DFT results

formula  symmetry  functional  formation energy [eV per atom]  expt.
PtSbS  Pmn2₁  r²SCAN  -0.43  -
Na₂HgGeO₄  I4̄  r²SCAN  -1.52  -
HgIBr  Pmmn  r2SCAN+D4  -0.43  -
Ca₃La₃(BO₃)₅  P6₃mc  r²SCAN  -3.27  -
ordered Zr₀.₇₅Ti₀.₂₅O₂  I4̄2m  r²SCAN  -3.62  -
CaAlSiN₃  Cm  r²SCAN  -1.50  -
BeHSCl  Cc  r²SCAN  -0.97  -
Fe2TiSi  I4/mmm  r²SCAN  -0.47  -
Li₂PtGa  P4₂/mmc  r²SCAN  -0.69  -
elpasolite K₂NaScF₆  -  r²SCAN  -3.58  -
Na₆MgCH₄I₈  F4̄3m  r²SCAN  -1.11  -
ScTaO4  Pnc2  r²SCAN  -3.46  -
LiRhSn₄  I4/mcm  r²SCAN  -0.32  -
YbAg₅  F4̄3m  r²SCAN  -0.17  -
Sc₃BeC₄  Immm  r²SCAN  -0.50  -
beta-GaS  P63/mmc  r2SCAN+rVV10  -0.77  formation enthalpy = -50 kcal/mol, or -1.08 eV/atom (298 K)